Calculated properties

Crystal & Symmetry & Theory & Result \\
\hline
Y₃CrGa₃Ge₂ & P6̄2m, no. 189 & r2SCAN & elastic constant (C11) 144 GPa; elastic constant (C12) 43.8 GPa; elastic constant (C13) 50.6 GPa; elastic constant (C33) 173 GPa; elastic constant (C44) 72.1 GPa \\
In₂Te₃ & P2₁/c, no. 14 & r²SCAN+rVV10 & electrons per atom (filled shells, In 5s) 1.1; band centre from the valence band top (filled shells, In 5s) -5.97 eV; electrons per atom (filled shells, In 5p) 1.7; electrons per atom (filled shells, Te 5s) 1.8; band centre from the valence band top (filled shells, Te 5s) -10.81 eV; electrons per atom (filled shells, Te 5p) 4.3 \\
Mg5Pd2AuIn2 & P4/mbm & r2SCAN & field gradient Vzz (Pd) -4.87 ×10²¹ V/m²; field gradient's asymmetry (Pd) 0.86; quadrupole coupling size (Pd) 77.7 MHz; highest NQR line (Pd) 21.0 MHz; field gradient Vzz (In) 4.97 ×10²¹ V/m²; field gradient's asymmetry (In) 0.66 \\
Sr₆InCr(BO₃)₆ & R3̄, no. 148 & r²SCAN+U & electron density of states mass 9.3 m_e; effective density of conduction states at 300 K 7.1e+20 per cm³; distance to the next conduction band of its spin 0.00 eV; distance to the conduction bottom of the other spin 0.48 eV; hole mass 17 m_e; hole density of states mass 13 m_e \\
Cu(BF4)F & C2/c & r2SCAN & elastic constant (C44) 6.6 GPa; elastic constant (C55) 25.7 GPa; elastic constant (C66) 8.8 GPa; elastic constant (C15) 0.5 GPa; elastic constant (C25) 8.1 GPa; elastic constant (C35) -20.4 GPa \\
Sr₂Rh₁₂As₇ & P6̄, no. 174 & r2SCAN & mean Bader charge (Sr) 1.37 e; mean Bader charge (Rh) -0.21 e; mean Bader charge (As) -0.04 e \\
Fe₂Ni₈Pd & C2/m, no. 12 & r2SCAN & magnetisation 1.13 T; spin polarisation at Fermi level -67 % \\
BaIn6Ga2 & P4/mmm & r2SCAN & electrons per atom (filled shells, Ga 4s) 1.2; band centre from the Fermi level (filled shells, Ga 4s) -6.23 eV; electrons per atom (filled shells, Ga 4p) 2.4; band centre from the Fermi level (filled shells, Ga 4p) -2.89 eV \\
C15H17NO2S & P-1 & HSE06 & calculated least direct gap 4.49 eV; calculated band gap with spin-orbit coupling 4.48 eV \\
Ti₂V₃Mn & R3̄m, no. 166 & r2SCAN & interband ε2 (0.5 eV) 75; interband ε2 (0.75 eV) 57; interband ε2 (1 eV) 40; interband ε2 (1.25 eV) 39; interband ε2 (1.5 eV) 39; interband ε2 (2 eV) 38 \\
LaAu₂Sn₂ & P2₁/m, no. 11 & r2SCAN & interband ε2 (0.5 eV) 78; interband ε2 (0.75 eV) 41; interband ε2 (1 eV) 30; interband ε2 (1.25 eV) 26; interband ε2 (1.5 eV) 23; interband ε2 (2 eV) 22 \\
rutile-type ZrO₂ & - & r2SCAN & electron mass (in the ab plane) 1.1 m_e; electron mass (along c) 0.90 m_e \\
ZrMnB₄ & Pbam, no. 55 & r2SCAN & energy of formation -0.70 eV/atom \\
Ba₂Rh₆SnAs & R3̄, no. 148 & r2SCAN & electrons per atom (filled shells, Sn 5p) 2.9; band centre from the Fermi level (filled shells, Sn 5p) -3.13 eV; electrons per atom (filled shells, As 4s) 1.6; band centre from the Fermi level (filled shells, As 4s) -12.17 eV; electrons per atom (filled shells, As 4p) 3.7; band centre from the Fermi level (filled shells, As 4p) -4.43 eV \\
Sr₄GeN₄ & C2/c, no. 15 & r2SCAN & elastic constant (C46) -3.3 GPa \\
Ca2Pd2ZnAl & Ibam & r2SCAN & plasma frequency 4.51 eV; rms Fermi velocity 5.75 ×10⁵ m/s; resistivity times mean free path 15.9 ×10⁻¹⁶ Ω m²; lowest plasma frequency 2.62 eV; highest plasma frequency 5.28 eV; resistivity times mean free path along best axis 11.9 ×10⁻¹⁶ Ω m² \\